Calculated properties

reaction of the F⁻ anion with MoO2(OH)–OMoO2OH (model compound for MoO3) that cleaves the Mo–O linkage in water, 2 additional explicit H₂O, etchant at 1 mol L⁻¹, path starting with binding of the new group at the metal center | r²SCAN-D4/SMD//B3LYP-D4 (remark: this method missed its lab check; includes the metal's uptake of water; the metal may hold too few waters; forms with a further bridge, which can be much lower, were left out) | Gibbs energy of the reactant complex relative to the separated reactants (25 °C) -57.9 kJ/mol | Gibbs energy of the first transition state relative to the separated reactants (Mo-F forms and H transfer, 25 °C) -41.3 kJ/mol | Gibbs energy of the intermediate relative to the separated reactants (with the bond whole and a new group other than water on the metal, 25 °C) -74.9 kJ/mol | Gibbs energy of the second transition state relative to the separated reactants (Mo-O breaks and H transfer, 25 °C) -44.4 kJ/mol | Gibbs energy of the product complex relative to the separated reactants (25 °C) -49.8 kJ/mol
W–O bond cleavage in WO2(OH)-OWO2OH (WO3 cluster model) by two HF molecules in aqueous solution, route starting with metal binding of the new group, in 1 M pre-associated etchant with 3 extra explicit solvent waters | LC-ωPBE-D3(BJ)/SMD//B3LYP-D4 (remark: this method missed its lab check; includes the metal's uptake of water; the metal may hold too few waters; forms with a further bridge, which can be much lower, were left out) | Gibbs energy of the reactant complex relative to the separated reactants (25 °C) -12.8 kJ/mol | Gibbs energy of the first transition state relative to the separated reactants (W-F forms and H transfer, 25 °C) -6.9 kJ/mol | Gibbs energy of the first intermediate relative to the separated reactants (with the bond whole and a new group other than water on the metal, 25 °C) -60.0 kJ/mol | Gibbs energy of the second transition state relative to the separated reactants (H transfer, 25 °C) -23.0 kJ/mol | Gibbs energy of the second intermediate relative to the separated reactants (with the bond whole and a new group other than water on the metal, 25 °C) -34.4 kJ/mol | Gibbs energy of the third transition state relative to the separated reactants (W-O breaks, 25 °C) -8.3 kJ/mol
aqueous cleavage of the Si-O bond of Si(OH)3-OGe(OH)3 (a cluster model of SiGe's oxide) by HF2⁻ with NH4⁺, microsolvated by 3 additional H2O, c(preassociated etchant) = 1 mol/L, associative path | LC-ωPBE-D3(BJ)/SMD//B3LYP-D4 (remark: this method missed its lab check) | Gibbs energy of the reactant complex relative to the separated reactants (25 °C) 2.4 kJ/mol | Gibbs energy of the first transition state relative to the separated reactants (Si-F forms, 25 °C) 47.4 kJ/mol | Gibbs energy of the first intermediate relative to the separated reactants (adduct, 25 °C) 29.1 kJ/mol | Gibbs energy of the second intermediate relative to the separated reactants (adduct, 25 °C) 36.9 kJ/mol | Gibbs energy of the product complex relative to the separated reactants (25 °C) 7.0 kJ/mol
the aqueous cleavage of the Ga-P bond of Ga(OH)2(H2O)-PH2 (a cluster model of GaP) by HF, 3 further explicit waters, etchant at 1 mol/L, direct path with no adduct | LC-ωPBE-D3(BJ)/SMD//B3LYP-D4 (remark: this method missed its lab check; includes the metal's uptake of water; the metal may hold too few waters) | Gibbs energy of the reactant complex relative to the separated reactants (25 °C) -15.0 kJ/mol | Gibbs energy of the first transition state relative to the separated reactants (H transfer, 25 °C) 28.3 kJ/mol | Gibbs energy of the intermediate relative to the separated reactants (with the bond whole and no new group other than water on the metal, 25 °C) 2.2 kJ/mol | Gibbs energy of the second transition state relative to the separated reactants (Ga-F forms, Ga-P breaks and H transfer, 25 °C) 28.0 kJ/mol | Gibbs energy of the product complex relative to the separated reactants (25 °C) -31.3 kJ/mol
aqueous reaction of water with the InP model cluster In(OH)2(H2O)-PH2 that breaks the In–P bond, neat H₂O, hydrolytic route, 4 added explicit H₂O | ωB97M-V/SMD//B3LYP-D4 (remark: this method missed its lab check; includes the metal's uptake of water; the metal may hold too few waters) | Gibbs energy of the reactant complex relative to the separated reactants (25 °C) -9.7 kJ/mol | Gibbs energy of the intermediate relative to the separated reactants (with the bond whole and no new group other than water on the metal, 25 °C) 28.3 kJ/mol
H2PO4⁻-mediated Si–N bond breaking in the Si(NH2)(OH)2-NH2 cluster model of silicon nitride in water, with 3 extra explicit water molecules and 1 M etchant, via an associative route | r²SCAN-D4/SMD//B3LYP-D4 (remark: this method missed its lab check) | Gibbs energy of the reactant complex relative to the separated reactants (25 °C) -4.9 kJ/mol | Gibbs energy of the first transition state relative to the separated reactants (Si-O forms, 25 °C) 16.9 kJ/mol | Gibbs energy of the first intermediate relative to the separated reactants (adduct, 25 °C) 10.3 kJ/mol | Gibbs energy of the second transition state relative to the separated reactants (H transfer, 25 °C) 8.4 kJ/mol | Gibbs energy of the second intermediate relative to the separated reactants (adduct, 25 °C) -35.0 kJ/mol | Gibbs energy of the third transition state relative to the separated reactants (Si-N breaks, 25 °C) -22.5 kJ/mol
wet-etch step hydrolysing the Ge-H bond of Ge(GeH3)3-H (Ge cluster model) with water and assisting NH3, microsolvated by 3 additional H2O, c(etchant) = 1 mol/L, direct path without an adduct | r²SCAN-D4/SMD//B3LYP-D4 (remark: this method missed its lab check) | Gibbs energy of the reactant complex relative to the separated reactants (25 °C) 25.5 kJ/mol | Gibbs energy of the transition state relative to the separated reactants (Ge-O forms, Ge-H breaks and H transfer, 25 °C) 126.9 kJ/mol | Gibbs energy of the product complex relative to the separated reactants (25 °C) 23.7 kJ/mol
the aqueous oxidation of the Si-Si bond of SiH(OSiH3)2-SiH3 (a cluster model of silicon's native oxide) by peracetic acid with HF, 3 further explicit waters, etchant at 1 mol/L, its parts already together, multistep oxidation | ωB97M-V/C-PCM//B3LYP-D4 (remark: this method missed its lab check) | Gibbs energy of the reactant complex relative to the separated reactants (25 °C) 37.7 kJ/mol | Gibbs energy of the first transition state relative to the separated reactants (Si-O forms and 3 H transfers, 25 °C) 83.2 kJ/mol | Gibbs energy of the intermediate relative to the separated reactants (adduct, 25 °C) 73.7 kJ/mol | Gibbs energy of the second transition state relative to the separated reactants (Si-O forms, Si-Si breaks, O-O breaks and H transfer, 25 °C) 101.7 kJ/mol | Gibbs energy of the product complex relative to the separated reactants (25 °C) -528.4 kJ/mol
aqueous cleavage of the Si-O bond of Si-OH at a corner of the cube Si8O12, whose other corners bear H (a cluster model of SiO2) by OH⁻, with 3 extra explicit water molecules and 1 M etchant, via an associative route | LC-ωPBE-D3(BJ)/SMD//B3LYP-D4 (remark: this method missed its lab check) | Gibbs energy of the reactant complex relative to the separated reactants (25 °C) -14.0 kJ/mol | Gibbs energy of the first transition state relative to the separated reactants (Si-O forms and H transfer, 25 °C) 53.7 kJ/mol | Gibbs energy of the intermediate relative to the separated reactants (adduct, 25 °C) 10.6 kJ/mol | Gibbs energy of the second transition state relative to the separated reactants (Si-O breaks and H transfer, 25 °C) 53.8 kJ/mol | Gibbs energy of the product complex relative to the separated reactants (25 °C) -13.4 kJ/mol
Ge-Si hydrolysis step in acidic wet etching of SiGe (modeled by the GeH(SiH3)(OH)-SiH3 cluster) with aqueous H3O⁺, microsolvated by 3 additional H2O, c(etchant) = 1 mol/L, direct path without an adduct | ωB97M-V/C-PCM//B3LYP-D4 (remark: this method missed its lab check; probably too high, as the hydronium must stay beside the bond) | Gibbs energy of the reactant complex relative to the separated reactants (25 °C) 19.1 kJ/mol | Gibbs energy of the product complex relative to the separated reactants (25 °C) 14.5 kJ/mol
Si–O bond cleavage in Si(OSiH3)2(OH)-OH (SiO2 cluster model) by two HF molecules in aqueous solution, microsolvated by 3 additional H2O, c(preassociated etchant) = 1 mol/L, associative path | ωB97M-V/C-PCM//B3LYP-D4 (remark: this method missed its lab check) | Gibbs energy of the reactant complex relative to the separated reactants (25 °C) 39.2 kJ/mol | Gibbs energy of the first transition state relative to the separated reactants (Si-F forms and H transfer, 25 °C) 69.9 kJ/mol | Gibbs energy of the first intermediate relative to the separated reactants (adduct, 25 °C) 53.0 kJ/mol | Gibbs energy of the second intermediate relative to the separated reactants (adduct, 25 °C) 29.4 kJ/mol | Gibbs energy of the third transition state relative to the separated reactants (Si-O breaks, 25 °C) 34.3 kJ/mol | Gibbs energy of the product complex relative to the separated reactants (25 °C) 9.2 kJ/mol
the aqueous cleavage of the Si-O bond of SiF3-OSi(OH)3 (a cluster model of SiO2) by H3PO4 with H3O⁺, 3 further explicit waters, etchant at 1 mol/L, its parts already together, associative path | ωB97M-V/SMD//B3LYP-D4 (remark: this method missed its lab check) | Gibbs energy of the reactant complex relative to the separated reactants (25 °C) 29.7 kJ/mol | Gibbs energy of the first intermediate relative to the separated reactants (adduct, 25 °C) 26.3 kJ/mol | Gibbs energy of the second transition state relative to the separated reactants (Si-O forms, 25 °C) 43.9 kJ/mol | Gibbs energy of the third intermediate relative to the separated reactants (adduct, 25 °C) 48.8 kJ/mol | Gibbs energy of the fourth transition state relative to the separated reactants (Si-O breaks, 25 °C) 58.5 kJ/mol
HF2⁻-mediated Si–N bond breaking in the Si(NH2)2(OH)-NHSiH3 cluster model of silicon nitride in water, 1 additional explicit water molecule(s), etchant 1 mol/L, associative pathway | ωB97M-V/SMD//B3LYP-D4 (remark: this method missed its lab check; with so few waters the separated reactants lie too high, so the etchant seems too reactive) | Gibbs energy of the reactant complex relative to the separated reactants (25 °C) 15.3 kJ/mol | Gibbs energy of the first transition state relative to the separated reactants (Si-F forms, 25 °C) 52.9 kJ/mol | Gibbs energy of the first intermediate relative to the separated reactants (adduct, 25 °C) -16.0 kJ/mol | Gibbs energy of the second transition state relative to the separated reactants (H transfer, 25 °C) 53.6 kJ/mol | Gibbs energy of the second intermediate relative to the separated reactants (adduct, 25 °C) 50.9 kJ/mol | Gibbs energy of the third transition state relative to the separated reactants (H transfer, 25 °C) 51.4 kJ/mol
aqueous cleavage of the Si-O bond of Si(OH)3-OB(OH)2 (a cluster model of borosilicate glass) by HF with HCl, microsolvated by 3 additional H2O, c(preassociated etchant) = 1 mol/L, associative path | r²SCAN-D4/SMD//B3LYP-D4 (remark: this method missed its lab check) | Gibbs energy of the reactant complex relative to the separated reactants (25 °C) 13.3 kJ/mol | Gibbs energy of the first transition state relative to the separated reactants (Si-F forms and H transfer, 25 °C) 47.2 kJ/mol | Gibbs energy of the first intermediate relative to the separated reactants (adduct, 25 °C) 19.6 kJ/mol | Gibbs energy of the second transition state relative to the separated reactants (H transfer, 25 °C) 26.5 kJ/mol | Gibbs energy of the second intermediate relative to the separated reactants (adduct, 25 °C) 22.1 kJ/mol | Gibbs energy of the third transition state relative to the separated reactants (Si-O breaks, 25 °C) 25.3 kJ/mol
rupture of the silicon–silicon bond in a SiH(SiH3)(OH)-SiH3 cluster representing silicon by HF together with H3O⁺ in aqueous medium, microsolvated by 3 additional H2O, c(preassociated etchant) = 1 mol/L, associative path | DLPNO-CCSD(T)/CBS//B3LYP-D4 plus ωB97M-V/SMD solvation (remark: this method missed its lab check) | Gibbs energy of the reactant complex relative to the separated reactants (25 °C) 21.6 kJ/mol | Gibbs energy of the first transition state relative to the separated reactants (Si-F forms and H transfer, 25 °C) 88.7 kJ/mol | Gibbs energy of the first intermediate relative to the separated reactants (adduct, 25 °C) 73.5 kJ/mol | Gibbs energy of the second intermediate relative to the separated reactants (adduct, 25 °C) 20.6 kJ/mol | Gibbs energy of the third transition state relative to the separated reactants (Si-Si breaks and 2 H transfers, 25 °C) 122.6 kJ/mol | Gibbs energy of the product complex relative to the separated reactants (25 °C) -99.0 kJ/mol
breaking of the Si-O bond in a cluster model of SiGe, Si(GeH3)3-OH, on reaction with HF in the aqueous phase, with 3 extra explicit water molecules and 1 M etchant, via an associative route | LC-ωPBE-D3(BJ)/SMD//B3LYP-D4 (remark: this method missed its lab check) | Gibbs energy of the reactant complex relative to the separated reactants (25 °C) 18.3 kJ/mol | Gibbs energy of the intermediate relative to the separated reactants (adduct, 25 °C) 65.9 kJ/mol | Gibbs energy of the second transition state relative to the separated reactants (Si-O breaks and 2 H transfers, 25 °C) 64.1 kJ/mol | Gibbs energy of the product complex relative to the separated reactants (25 °C) 16.0 kJ/mol
Ge-Si bond oxidation by H2O2 + NH3 in water (SiGe, cluster model GeH3-SiH3), 3 extra waters included explicitly, relative to the preassociated etchant at 1 M, multistep oxidation path | ωB97M-V/C-PCM//B3LYP-D4 (remark: this method missed its lab check) | Gibbs energy of the reactant complex relative to the separated reactants (25 °C) 37.8 kJ/mol | Gibbs energy of the first transition state relative to the separated reactants (Si-O forms, 25 °C) 63.9 kJ/mol | Gibbs energy of the intermediate relative to the separated reactants (with the bond whole, 25 °C) 58.8 kJ/mol | Gibbs energy of the second transition state relative to the separated reactants (Ge-O forms, Ge-Si breaks, O-O breaks and H transfer, 25 °C) 83.9 kJ/mol | Gibbs energy of the product complex relative to the separated reactants (25 °C) -391.6 kJ/mol
aqueous cleavage of the Si-H bond of Si(OH)-H on an edge of a ten-atom cage cut from silicon and capped with H, as on a (100) face (a cluster model of silicon) by water (helped by NH3), with 3 extra explicit water molecules and 1 M etchant, via an associative route | LC-ωPBE-D3(BJ)/SMD//B3LYP-D4 (remark: this method missed its lab check) | Gibbs energy of the reactant complex relative to the separated reactants (25 °C) 14.1 kJ/mol | Gibbs energy of the first transition state relative to the separated reactants (Si-O forms and H transfer, 25 °C) 50.1 kJ/mol | Gibbs energy of the first intermediate relative to the separated reactants (adduct, 25 °C) 47.2 kJ/mol | Gibbs energy of the second intermediate relative to the separated reactants (with the bond broken and a new group on the center, 25 °C) 56.1 kJ/mol | Gibbs energy of the third transition state relative to the separated reactants (H transfer, 25 °C) 56.9 kJ/mol | Gibbs energy of the product complex relative to the separated reactants (25 °C) -62.7 kJ/mol
the aqueous cleavage of the Si-O bond of Si(OH)F2-OSiH3 (a cluster model of SiO2) by H3PO4, 2 further explicit waters, etchant at 1 mol/L, associative path | PBE0-D3(BJ)/SMD//B3LYP-D4 (remark: this method missed its lab check) | Gibbs energy of the reactant complex relative to the separated reactants (25 °C) 3.6 kJ/mol | Gibbs energy of the first transition state relative to the separated reactants (Si-O forms, 25 °C) 24.9 kJ/mol | Gibbs energy of the first intermediate relative to the separated reactants (adduct, 25 °C) 13.1 kJ/mol | Gibbs energy of the second intermediate relative to the separated reactants (adduct, 25 °C) 45.9 kJ/mol | Gibbs energy of the product complex relative to the separated reactants (25 °C) 25.4 kJ/mol
Ge(GeH3)3-GeH3 as a germanium cluster model, Ge-Ge bond oxidized by H2O2(aq) with HF(aq), concerted oxidation pathway, 3 extra explicit waters, 1 mol L⁻¹ pre-associated etchant | PBE0-D3(BJ)/SMD//B3LYP-D4 (remark: this method missed its lab check) | Gibbs energy of the reactant complex relative to the separated reactants (25 °C) 20.6 kJ/mol | Gibbs energy of the transition state relative to the separated reactants (2 Ge-O bonds form, Ge-Ge breaks, O-O breaks and H transfer, 25 °C) 141.7 kJ/mol | Gibbs energy of the product complex relative to the separated reactants (25 °C) -313.0 kJ/mol
breaking of the Si-N bond by F⁻(aq) in silicon nitride modeled as the cluster Si(NH2)2(OH)-NHSiH3, with 4 extra explicit water molecules and 1 M etchant, via an associative route | ωB97M-V/SMD//B3LYP-D4 (remark: this method missed its lab check) | Gibbs energy of the reactant complex relative to the separated reactants (25 °C) 12.1 kJ/mol | Gibbs energy of the first transition state relative to the separated reactants (Si-F forms, 25 °C) 45.8 kJ/mol | Gibbs energy of the first intermediate relative to the separated reactants (adduct, 25 °C) 27.2 kJ/mol | Gibbs energy of the second transition state relative to the separated reactants (H transfer, 25 °C) 64.7 kJ/mol | Gibbs energy of the second intermediate relative to the separated reactants (adduct, 25 °C) 57.4 kJ/mol | Gibbs energy of the product complex relative to the separated reactants (25 °C) 5.7 kJ/mol
reaction of the HF2⁻ anion with InF2(H2O)–NHIn(OH)2(H2O) (model compound for InN) that cleaves the In–N linkage in water, 3 additional explicit H₂O, etchant at 1 mol L⁻¹, path starting with binding of the new group at the metal center | r²SCAN-D4/SMD//B3LYP-D4 (remark: this method missed its lab check; includes the metal's uptake of water; the metal may hold too few waters; forms with a further bridge, which can be much lower, were left out) | Gibbs energy of the reactant complex relative to the separated reactants (25 °C) -79.0 kJ/mol | Gibbs energy of the first transition state relative to the separated reactants (In-F forms and In-O breaks, 25 °C) -53.7 kJ/mol | Gibbs energy of the intermediate relative to the separated reactants (with the bond whole and a new group other than water on the metal, 25 °C) -93.1 kJ/mol | Gibbs energy of the second transition state relative to the separated reactants (In-N breaks and H transfer, 25 °C) -24.6 kJ/mol | Gibbs energy of the product complex relative to the separated reactants (25 °C) -109.3 kJ/mol
HF-induced splitting of the Si–N bond in a water-solvated silicon nitride cluster (SiF3-NHSiH3), with 6 extra explicit water molecules and 1 M etchant, via an associative route | ωB97M-V/C-PCM//B3LYP-D4 (remark: this method missed its lab check) | Gibbs energy of the reactant complex relative to the separated reactants (25 °C) 44.1 kJ/mol | Gibbs energy of the first transition state relative to the separated reactants (Si-F forms and H transfer, 25 °C) 48.9 kJ/mol | Gibbs energy of the first intermediate relative to the separated reactants (adduct, 25 °C) 2.9 kJ/mol | Gibbs energy of the second transition state relative to the separated reactants (H transfer, 25 °C) 6.5 kJ/mol | Gibbs energy of the second intermediate relative to the separated reactants (adduct, 25 °C) -18.2 kJ/mol | Gibbs energy of the third transition state relative to the separated reactants (Si-O forms, 25 °C) 4.6 kJ/mol
the aqueous oxidation of the Si-H bond of SiH2(OH)-H by H2O2, 3 further explicit waters, etchant at 1 mol/L, multistep oxidation | ωB97M-V/SMD//B3LYP-D4 (remark: this method missed its lab check) | Gibbs energy of the reactant complex relative to the separated reactants (25 °C) 23.2 kJ/mol | Gibbs energy of the intermediate relative to the separated reactants (adduct, 25 °C) 76.8 kJ/mol | Gibbs energy of the second transition state relative to the separated reactants (H-O forms, Si-H breaks, O-O breaks and H transfer, 25 °C) 116.4 kJ/mol | Gibbs energy of the product complex relative to the separated reactants (25 °C) -427.1 kJ/mol
aqueous Ti(OH)2F-OTi(OH)3 + H2O2 reaction (Ti–O cleaved, etchant O–O bond preserved, TiO2 cluster model), 3 additional explicit H₂O, etchant at 1 mol L⁻¹, path starting with binding of the new group at the metal center | ωB97M-V/SMD//B3LYP-D4 (remark: this method missed its lab check; includes the metal's uptake of water; the metal may hold too few waters; forms with a further bridge, which can be much lower, were left out) | Gibbs energy of the reactant complex relative to the separated reactants (25 °C) -12.6 kJ/mol | Gibbs energy of the first transition state relative to the separated reactants (Ti-O forms and H transfer, 25 °C) 0.4 kJ/mol | Gibbs energy of the first intermediate relative to the separated reactants (with the bond whole and a new group other than water on the metal, 25 °C) -33.0 kJ/mol | Gibbs energy of the second transition state relative to the separated reactants (H transfer, 25 °C) -32.2 kJ/mol | Gibbs energy of the second intermediate relative to the separated reactants (with the bond whole and a new group other than water on the metal, 25 °C) -54.4 kJ/mol | Gibbs energy of the third transition state relative to the separated reactants (H transfer, 25 °C) -5.2 kJ/mol
oxidation of the Ge–Si bond in GeH(OH)2-SiH3 (a cluster model of SiGe) by aqueous H2O2 in the presence of F⁻, 3 extra waters included explicitly, relative to the preassociated etchant at 1 M, multistep oxidation path | ωB97M-V/SMD//B3LYP-D4 (remark: this method missed its lab check) | Gibbs energy of the reactant complex relative to the separated reactants (25 °C) 13.7 kJ/mol | Gibbs energy of the first transition state relative to the separated reactants (Si-F forms, 25 °C) 63.6 kJ/mol | Gibbs energy of the first intermediate relative to the separated reactants (with the bond whole, 25 °C) 9.4 kJ/mol | Gibbs energy of the second intermediate relative to the separated reactants (with the bond broken and nothing in its place, 25 °C) 16.9 kJ/mol | Gibbs energy of the third intermediate relative to the separated reactants (with the bond broken and nothing in its place, 25 °C) -4.7 kJ/mol | Gibbs energy of the fourth intermediate relative to the separated reactants (with the bond broken and nothing in its place, 25 °C) 34.2 kJ/mol
cleavage of the Si–Cl bond in the Si(SiH3)3–Cl cluster model of halogen-etched silicon by HF2⁻ in aqueous solution, with 6 extra explicit water molecules and 1 M etchant, via an associative route | ωB97M-V/C-PCM//B3LYP-D4 (remark: this method missed its lab check) | Gibbs energy of the reactant complex relative to the separated reactants (25 °C) 22.2 kJ/mol | Gibbs energy of the intermediate relative to the separated reactants (adduct, 25 °C) -5.7 kJ/mol | Gibbs energy of the product complex relative to the separated reactants (25 °C) -23.0 kJ/mol
the aqueous oxidation of the Ge-Si bond of GeH(SiH3)2-SiH3 (a cluster model of SiGe) by ClO⁻, 3 further explicit waters, etchant at 1 mol/L, multistep oxidation | ωB97M-V/C-PCM//B3LYP-D4 (remark: this method missed its lab check) | Gibbs energy of the reactant complex relative to the separated reactants (25 °C) 36.6 kJ/mol | Gibbs energy of the first transition state relative to the separated reactants (Si-O forms, 25 °C) 40.7 kJ/mol | Gibbs energy of the intermediate relative to the separated reactants (with the bond whole, 25 °C) 37.8 kJ/mol | Gibbs energy of the second transition state relative to the separated reactants (Ge-O forms, Ge-Si breaks and O-Cl breaks, 25 °C) 50.8 kJ/mol | Gibbs energy of the product complex relative to the separated reactants (25 °C) -382.8 kJ/mol
the aqueous cleavage of the Si-H bond of SiH2(SiH3)-H (a cluster model of silicon) by OH⁻ with N(CH3)4⁺, 3 further explicit waters, etchant at 1 mol/L, its parts already together, associative path | ωB97M-V/C-PCM//B3LYP-D4 (remark: this method missed its lab check) | Gibbs energy of the reactant complex relative to the separated reactants (25 °C) 35.7 kJ/mol | Gibbs energy of the first transition state relative to the separated reactants (Si-O forms, 25 °C) 36.7 kJ/mol | Gibbs energy of the intermediate relative to the separated reactants (adduct, 25 °C) 18.1 kJ/mol | Gibbs energy of the second transition state relative to the separated reactants (Si-H breaks and H transfer, 25 °C) 63.8 kJ/mol | Gibbs energy of the product complex relative to the separated reactants (25 °C) -69.8 kJ/mol
the aqueous oxidation of the Si-H bond of SiH3-H by H2O2 with F⁻, 3 further explicit waters, etchant at 1 mol/L, its parts already together, multistep oxidation | PBE0-D3(BJ)/SMD//B3LYP-D4 (remark: this method missed its lab check) | Gibbs energy of the reactant complex relative to the separated reactants (25 °C) 18.0 kJ/mol | Gibbs energy of the first transition state relative to the separated reactants (Si-O forms and 2 H transfers, 25 °C) 67.9 kJ/mol | Gibbs energy of the intermediate relative to the separated reactants (adduct, 25 °C) 69.0 kJ/mol | Gibbs energy of the second transition state relative to the separated reactants (H-O forms, Si-H breaks, O-O breaks and H transfer, 25 °C) 106.2 kJ/mol | Gibbs energy of the product complex relative to the separated reactants (25 °C) -401.4 kJ/mol
the aqueous cleavage of the Si-N bond of Si(CH2SiH3)(OH)2-NHSiH3 (a cluster model of SiCN) by F⁻ with NH4⁺, 3 further explicit waters, etchant at 1 mol/L, its parts already together, associative path | PBE0-D3(BJ)/SMD//B3LYP-D4 (remark: this method missed its lab check) | Gibbs energy of the reactant complex relative to the separated reactants (25 °C) 13.6 kJ/mol | Gibbs energy of the first transition state relative to the separated reactants (Si-F forms, 25 °C) 53.5 kJ/mol | Gibbs energy of the first intermediate relative to the separated reactants (adduct, 25 °C) 42.6 kJ/mol | Gibbs energy of the second transition state relative to the separated reactants (H transfer, 25 °C) 50.9 kJ/mol | Gibbs energy of the second intermediate relative to the separated reactants (adduct, 25 °C) 32.5 kJ/mol | Gibbs energy of the third intermediate relative to the separated reactants (adduct, 25 °C) 39.3 kJ/mol
aqueous-phase H2O2 oxidation of the SiH2(SiH3)-SiH3 cluster model of Si at its Si-Si bond, stepwise oxidation mechanism, 4 additional explicit waters, etchant concentration 1 mol/L | PBE0-D3(BJ)/SMD//B3LYP-D4 (remark: this method missed its lab check) | Gibbs energy of the reactant complex relative to the separated reactants (25 °C) 27.2 kJ/mol | Gibbs energy of the intermediate relative to the separated reactants (with the bond whole, 25 °C) 88.3 kJ/mol | Gibbs energy of the second transition state relative to the separated reactants (Si-O forms, Si-Si breaks and O-O breaks, 25 °C) 108.9 kJ/mol | Gibbs energy of the product complex relative to the separated reactants (25 °C) -445.1 kJ/mol